DFT results

According to r²SCAN+rVV10 shifted to the HSE06 gap, C9H11Cl3N2O3 [P-1] has an optical absorption edge at 1 μm⁻¹ (direct transitions only) of 4.91 eV, a computed offset of the absorption onset above the band gap of 0.06 eV, an optical absorption edge at 10 μm⁻¹ (direct transitions only) of 5.32 eV, a linear absorption coefficient (direct transitions, 589 nm) of 0.00 per μm and an ideal PCE at 0.5 μm absorber thickness (direct transitions only) of 0.0 %.
According to r²SCAN shifted to the HSE06 gap, K2HgO2 [I4/mmm] has an optical absorption edge at 1 μm⁻¹ (direct transitions only) of 4.14 eV, a computed offset of the absorption onset above the band gap of 0.72 eV, an optical absorption edge at 10 μm⁻¹ (direct transitions only) of 4.20 eV, a linear absorption coefficient (direct transitions, 589 nm) of 0.00 per μm and an ideal PCE at 0.5 μm absorber thickness (direct transitions only) of 0.0 %.
At the r²SCAN+rVV10 shifted to the HSE06 gap level, K2NaGaBr4 [P2/m] shows an optical absorption edge at 1 μm⁻¹ (direct transitions only) of 4.22 eV, a computed offset of the absorption onset above the band gap of 0.15 eV, an optical absorption edge at 10 μm⁻¹ (direct transitions only) of 4.67 eV, a linear absorption coefficient (direct transitions, 589 nm) of 0.00 per μm and an ideal PCE at 0.5 μm absorber thickness (direct transitions only) of 0.0 %.
According to r²SCAN+rVV10 shifted to the HSE06 gap, C12H8CdN2O4S [P-42_1m] has an optical absorption edge at 1 μm⁻¹ (direct transitions only) of 3.52 eV, a computed offset of the absorption onset above the band gap of 0.24 eV, an optical absorption edge at 10 μm⁻¹ (direct transitions only) of 4.47 eV, a linear absorption coefficient (direct transitions, 589 nm) of 0.00 per μm and an ideal PCE at 0.5 μm absorber thickness (direct transitions only) of 1.1 %.
At the r²SCAN+rVV10 shifted to the HSE06 gap level, potassium acid carbonate [P2_1/c] shows an optical absorption edge at 1 μm⁻¹ (direct transitions only) of 8.00 eV, a computed offset of the absorption onset above the band gap of 0.79 eV, an optical absorption edge at 10 μm⁻¹ (direct transitions only) of 8.58 eV, a linear absorption coefficient (direct transitions, 589 nm) of 0.00 per μm and an ideal PCE at 0.5 μm absorber thickness (direct transitions only) of 0.0 %.
According to r²SCAN+rVV10 shifted to the HSE06 gap, Cs6NiSi2S8 [P-1] has an optical absorption edge at 1 μm⁻¹ (direct transitions only) of 4.16 eV, a computed offset of the absorption onset above the band gap of 1.07 eV, an optical absorption edge at 10 μm⁻¹ (direct transitions only) of 4.84 eV, a linear absorption coefficient (direct transitions, 589 nm) of 0.00 per μm and an ideal PCE at 0.5 μm absorber thickness (direct transitions only) of 1.1 %.
At the r²SCAN shifted to the HSE06 gap level, CsUO3Cl [P2_1/m] shows an optical absorption edge at 1 μm⁻¹ (direct transitions only) of 3.87 eV, a computed offset of the absorption onset above the band gap of 0.08 eV, an optical absorption edge at 10 μm⁻¹ (direct transitions only) of 4.25 eV, a linear absorption coefficient (direct transitions, 589 nm) of 0.00 per μm and an ideal PCE at 0.5 μm absorber thickness (direct transitions only) of 0.1 %.
At the r²SCAN shifted to the HSE06 gap level, Rb5SiO4(OH) [C2/m] shows an optical absorption edge at 1 μm⁻¹ (direct transitions only) of 5.24 eV, a computed offset of the absorption onset above the band gap of 0.95 eV, an optical absorption edge at 10 μm⁻¹ (direct transitions only) of 6.23 eV, a linear absorption coefficient (direct transitions, 589 nm) of 0.00 per μm and an ideal PCE at 0.5 μm absorber thickness (direct transitions only) of 0.0 %.
According to r²SCAN shifted to the HSE06 gap, Mg2ZnNpO6 [R3] has an optical absorption edge at 1 μm⁻¹ (direct transitions only) of 4.08 eV, a computed offset of the absorption onset above the band gap of 0.54 eV, an optical absorption edge at 10 μm⁻¹ (direct transitions only) of 4.67 eV, a linear absorption coefficient (direct transitions, 589 nm) of 0.00 per μm and an ideal PCE at 0.5 μm absorber thickness (direct transitions only) of 0.0 %.
At the r²SCAN+U shifted to the HSE06 gap level, ZnIn2VO6 [P1] shows an optical absorption edge at 1 μm⁻¹ (direct transitions only) of 2.97 eV, a computed offset of the absorption onset above the band gap of 0.16 eV, an optical absorption edge at 10 μm⁻¹ (direct transitions only) of 4.46 eV, a linear absorption coefficient (direct transitions, 589 nm) of 0.00 per μm and an ideal PCE at 0.5 μm absorber thickness (direct transitions only) of 4.1 %.
According to r²SCAN shifted to the HSE06 gap, Nd2NCl3 [Pbcn] (remark: 4f levels left out) has an optical absorption edge at 1 μm⁻¹ (direct transitions only) of 4.62 eV, a computed offset of the absorption onset above the band gap of 0.17 eV, an optical absorption edge at 10 μm⁻¹ (direct transitions only) of 4.86 eV, a linear absorption coefficient (direct transitions, 589 nm) of 0.00 per μm and an ideal PCE at 0.5 μm absorber thickness (direct transitions only) of 0.0 %.
According to r²SCAN+rVV10 shifted to the HSE06 gap, Rb3AlCl6 [P2_1/c] has an optical absorption edge at 1 μm⁻¹ (direct transitions only) of 6.58 eV, a computed offset of the absorption onset above the band gap of 0.36 eV, an optical absorption edge at 10 μm⁻¹ (direct transitions only) of 7.02 eV, a linear absorption coefficient (direct transitions, 589 nm) of 0.00 per μm and an ideal PCE at 0.5 μm absorber thickness (direct transitions only) of 0.0 %.
According to r²SCAN shifted to the HSE06 gap, tungstic oxide [P2_1/c] has an optical absorption edge at 1 μm⁻¹ (direct transitions only) of 3.68 eV, a computed offset of the absorption onset above the band gap of 0.57 eV, an optical absorption edge at 10 μm⁻¹ (direct transitions only) of 4.08 eV, a linear absorption coefficient (direct transitions, 589 nm) of 0.00 per μm and an ideal PCE at 0.5 μm absorber thickness (direct transitions only) of 0.8 %.
According to r²SCAN shifted to the HSE06 gap, barium metavanadate [C2/m] has an optical absorption edge at 1 μm⁻¹ (direct transitions only) of 4.55 eV, a computed offset of the absorption onset above the band gap of 0.02 eV, an optical absorption edge at 10 μm⁻¹ (direct transitions only) of 4.57 eV, a linear absorption coefficient (direct transitions, 589 nm) of 0.00 per μm and an ideal PCE at 0.5 μm absorber thickness (direct transitions only) of 0.0 %.
At the r²SCAN+U shifted to the HSE06 gap level, LiVF4 [P2/c] shows an optical absorption edge at 1 μm⁻¹ (direct transitions only) of 3.66 eV, a computed offset of the absorption onset above the band gap of 0.07 eV, an optical absorption edge at 10 μm⁻¹ (direct transitions only) of 7.14 eV, a linear absorption coefficient (direct transitions, 589 nm) of 0.00 per μm and an ideal PCE at 0.5 μm absorber thickness (direct transitions only) of 0.6 %.
According to r²SCAN+rVV10 shifted to the HSE06 gap, C15H17N3O [P-1] has an optical absorption edge at 1 μm⁻¹ (direct transitions only) of 3.70 eV, a computed offset of the absorption onset above the band gap of 0.12 eV, an optical absorption edge at 10 μm⁻¹ (direct transitions only) of 3.72 eV, a linear absorption coefficient (direct transitions, 589 nm) of 0.00 per μm and an ideal PCE at 0.5 μm absorber thickness (direct transitions only) of 0.5 %.